SrRhCu2Ga4 in R-3m, #166
functional: r²SCAN
Rh 4d orbital occupancy per atom: 8.5
occupied Rh 4d band centre relative to EF: -2.85 eV
Cu 3d orbital occupancy per atom: 9.7
occupied Cu 3d band centre relative to EF: -3.54 eV
Ga 4s orbital occupancy per atom: 1.2
occupied Ga 4s band centre relative to EF: -6.50 eV

MgHf2Rh4Sn in R-3m, #166
functional: r²SCAN
Hf 5d orbital occupancy per atom: 2.9
occupied Hf 5d band centre relative to EF: -3.35 eV
Rh 4d orbital occupancy per atom: 8.4
occupied Rh 4d band centre relative to EF: -3.14 eV
Sn 5s orbital occupancy per atom: 1.3
occupied Sn 5s band centre relative to EF: -8.91 eV

TaCrAlC in P6_3mc, #186
functional: r²SCAN
C 2p orbital occupancy per atom: 3.3
occupied C 2p band centre relative to EF: -4.78 eV

C26H36Cd2N2S6 in P-1
functional: r2SCAN+rVV10
N 2p orbital occupancy per atom: 2.3
mean energy of the filled nitrogen 2p states measured from the valence band edge: -7.73 eV
H 1s orbital occupancy per atom: 0.7
mean energy of the filled hydrogen 1s states measured from the valence band edge: -6.83 eV
Cd 4d orbital occupancy per atom: 10
mean energy of the filled cadmium 4d states measured from the valence band edge: -8.11 eV